DFT results

When Ta$_3$Ga in Cmcm, no. 63 is calculated with r²SCAN, the unscreened plasma energy of the conduction electrons is 2.82 eV, the lowest bare plasma energy over all polarisations is 2.53 eV, the lowest volume plasmon energy E$_p$ is 21.11 eV, the opaque-surface solar absorptance α$_{sol}$ is 42 %, the daylight transmittance of a 10 nm film is 19 % and the hyperbolic spectral bandwidth Δ(ħω) is 0.00 eV.

When Rb$_2$HAsO$_4$·2H$_2$O in P2$_1$/c, no. 14 is calculated with r²SCAN, the calculated direct gap E$_g$^dir is 4.92 eV.